DFT results

DFT-PBE gives CoRu3AgCd3 [P4mm] a magnetic moment of 0.35 μB per atom.